Calculated properties

Crystal; Space group; Functional; Energy of formation [eV per atom]; observed
Ba2CaOs3O12; C2; r²SCAN; -1.89; -
Mn7Sb(PO4)12; P1; r²SCAN+U; -2.09; -
HfTiGe; P-62m; r²SCAN; -0.75; -
CrTeSe; P21/m; r²SCAN+rVV10; -0.52; -
Na2Cu2PuSe4; C2/m; r²SCAN; -1.12; -
Ac(CN2)Cl; P21/m; r²SCAN; -1.52; -
CeNi2Sn2; I4/mmm; r²SCAN; -0.48; -
Sc3NiCu2Al3; P-62m; r²SCAN; -0.55; -
BaCrF4; C2/m; r²SCAN+U; -3.44; -
C6H11Cd2Cl5N2O3; P-1; r²SCAN+rVV10; -0.67; -
Cs6Br3ClF2; C2/m; r²SCAN+rVV10; -2.33; -
MnSnGe2Br8; P-1; r²SCAN+U+rVV10; -0.76; -
Eu6SbO12; R-3; r²SCAN; -2.86; -
Li2PbUCl8; P-1; r²SCAN+U; -1.87; -
Ni2Pt3Ag; P4/mmm; r²SCAN; -0.09; -
MnV2O4; P21/c; r²SCAN+U; -2.35; -
Y5GeS5; C2/m; r²SCAN; -2.16; -
Ta5NbMo6; Immm; r²SCAN; -0.19; -
Ti3RuPd4; P4/mmm; r²SCAN; -0.67; -
LaNi2GaAs; P4/nmm; r²SCAN; -0.82; -
Sr5Zn4Al; P4/mmm; r²SCAN; -0.15; -
Ra2LaAg5S6; C2/m; r²SCAN+rVV10; -1.23; -
RbLa2AgTe4; Cmcm; r²SCAN+rVV10; -1.48; -
LaMnNi4; P-6m2; r²SCAN; -0.23; LaMnNi4 (P6/mmm): formation enthalpy = -133.9 kJ/mol (298 K)